Simulation summary

* ordered In0.4Ga0.2Al0.4N in R3m: PET-MAD-S 1.6 (machine-learned potential) (remark: without LO-TO splitting) highest zone-center phonon 800 cm⁻¹
* In5Sb3S3 in Pmm2: GGA-PBEsol (remark: without LO-TO splitting) highest zone-center phonon 354 cm⁻¹
* CaLiSn in I4/mmm, on the lattice of CaLiBi: PET-OMAD-S (machine-learned potential) (remark: without LO-TO splitting) highest zone-center phonon 336 cm⁻¹
* In2SnBr2I2 in C2/m: SevenNet-l3i5 (machine-learned potential) (remark: without LO-TO splitting) highest zone-center phonon 108 cm⁻¹